Computed values

| Formula | System | Method | Remark | Mean O 1s binding energy shift in the initial-state approximation, relative to the same atoms without the defect [eV] |
|---|---|---|---|---|
| amorphous InGaZnO4 | 12 O atoms (those within 4 Å of the defect) at an O vacancy (charge 0; the missing O was bonded to 2 Ga and 2 Zn; nearest metals Ga at 1.4 Å, Zn at 1.6 Å, Zn at 2.3 Å, Ga at 2.4 Å and Zn at 3.5 Å) | DFT-r2SCAN | not checked against measurements; a learned potential made the glass | 0.02 |